DFT results

Q: What does r²SCAN give for Ca₂Cu₃AuGa₄ (space group No. 115)?
A: The heat of formation is -0.40 eV per atom.

Q: What does r²SCAN give for GdCuGa₃ (space group No. 107)?
A: The heat of formation is -0.54 eV per atom.

Task: estimate the r²SCAN result for W₂Ga₃Al₄ (space group No. 12).
Answer: heat of formation -0.06 eV per atom

Q: What does r²SCAN give for ZrNbMn (space group I4mm)?
A: The heat of formation is 0.08 eV per atom.